First-principles data

Within DFT (PBEsol), a single Bi adatom at an A step (with a square microfacet) of Ru(0001) is found to have a distance to the nearest Ru atom (at the step's foot) of 2.84 Å, a Bader charge (at the step's foot) of 0.24 e and a magnitude of its Hirshfeld spin moment (at the step's foot) of 0.00 μB.
Within rev-vdW-DF2, a single Ta adatom on clean RuAl(110) is found to have a distance to the nearest Ru atom (at its lowest site) of 2.31 Å, a height above the clean surface's outermost atom (at its lowest site) of 1.75 Å, a Bader charge (at its lowest site) of 0.30 e and a magnitude of its Hirshfeld spin moment (at its lowest site) of 0.00 μB.